Simulation summary

Within r²SCAN+rVV10, an unsupported 8-cation-layer (111) slab cleaved from ferroelectric o-ZrO$_{2}$ (Pca21) (polar axis c, with 4 H2O taken up on each face per 46 Å² cell) (remark: not checked against measurements) is found to have an average net cation charge from Bader analysis in cation layer 1, counted from the face with positive bound charge of 2.68 e, an average net cation charge from Bader analysis in cation layer 2, counted from the face with positive bound charge of 2.68 e, an average net cation charge from Bader analysis in cation layer 3, counted from the face with positive bound charge of 2.68 e, an average net cation charge from Bader analysis in cation layer 4, counted from the face with positive bound charge of 2.68 e, an average net cation charge from Bader analysis in cation layer 5, counted from the face with positive bound charge of 2.68 e and an average net cation charge from Bader analysis in cation layer 6, counted from the face with positive bound charge of 2.68 e.
Within r²SCAN+rVV10, an unsupported 3-cation-layer (111) slab cleaved from ferroelectric o-HfO$_{2}$ (Pca21) (polar axis c, in-plane lattice relaxed, with areas as cut, bare) (remark: not checked against measurements) is found to have an average net cation charge from Bader analysis in cation layer 1, counted from the face with positive bound charge of 2.63 e, an average net cation charge from Bader analysis in cation layer 2, counted from the face with positive bound charge of 2.66 e and an average net cation charge from Bader analysis in cation layer 3, counted from the face with positive bound charge of 2.63 e.
an unsupported 6-cation-layer (001) slab cleaved from ferroelectric o-Hf$_{0.5}$Zr$_{0.5}$O$_{2}$ (Pca21) (polar axis c, Hf and Zr in alternate planes, with 2 NH3 taken up on each face per 26 Å² cell, faces named by its polarization as cut) was studied in r²SCAN+rVV10 (remark: not checked against measurements; the film left that phase as it relaxed, and what it became depends on the search), where its average net cation charge from Bader analysis in cation layer 1, counted from the face with positive bound charge equals 2.60 e, its average net cation charge from Bader analysis in cation layer 2, counted from the face with positive bound charge equals 2.65 e, its average net cation charge from Bader analysis in cation layer 3, counted from the face with positive bound charge equals 2.66 e, its average net cation charge from Bader analysis in cation layer 4, counted from the face with positive bound charge equals 2.66 e, its average net cation charge from Bader analysis in cation layer 5, counted from the face with positive bound charge equals 2.66 e and its average net cation charge from Bader analysis in cation layer 6, counted from the face with positive bound charge equals 2.61 e.